{"formula": "monoclinic TaNb2P3", "sg": "Cm", "case": "shear strain of +4.5% between the [001] and [010] directions", "xc": "PBEsol", "energy relative to the unstrained cell [meV/atom]": 20.05, "shear stress [GPa]": 9.146}
{"formula": "AlB2-type hafnium diboride", "sg": "P6/mmm", "case": "ε_biax = +2.4% in the (0001) plane, all other strains zero", "xc": "LDA (VWN)+SOC", "density of states within about 0.2 eV of the Fermi level [states/eV per atom]": 0.108}
{"formula": "monoclinic YPbCo3O7", "sg": "Cm", "xc": "PBE+U", "energy of formation [eV/atom]": -1.83}
{"formula": "hexagonal Ga2TeSe", "sg": "P6_3mc", "case": "under biaxial strain of -1.5% in the (0001) plane", "xc": "PBE+D3(BJ)", "lowest optical phonon at the zone centre (negative if imaginary) [cm⁻¹]": 16.92}
{"formula": "monoclinic WMo3S3Te5", "sg": "Pm", "case": "P = 3 GPa", "xc": "PBE0@PBE", "theoretical smallest direct gap [eV]": 2.050}
{"formula": "cubic K2LiGdCl6", "sg": "Fm-3m", "xc": "PBE+U", "lattice constant a [Å]": 10.44}
{"formula": "AlGaCO", "sg": "R3m", "case": "at 20 GPa", "xc": "PBEsol", "volume [Å³/atom]": 10.6}
{"formula": "tetragonal MgSn5O6", "sg": "P4mm", "case": "under biaxial strain of -1.5% in the (001) plane", "xc": "vdW-DF-cx", "theoretical smallest direct gap [eV]": 1.370}
{"formula": "W4S3Se4Te", "sg": "Cm", "xc": "r²SCAN+rVV10", "remark": "doubtful", "mean electron mass [m_e]": 0.45}
{"formula": "orthorhombic CSi2", "sg": "Imm2", "xc": "PBEsol", "lowest optical phonon at the zone centre (negative if imaginary) [cm⁻¹]": 185.1}
{"formula": "spinel cadmium aluminate", "sg": "Fd-3m", "case": "uniaxial strain ∥ [001]: +1.6%", "xc": "GLLB-SC", "mean electron mass [m_e]": 0.37}
{"formula": "orthorhombic SrTiO3 (STO)", "sg": "Amm2", "xc": "LDA", "theoretical band gap [eV]": 1.87, "lab value": "SrTiO3 (cubic perovskite, Pm-3m): band gap 3.18 eV"}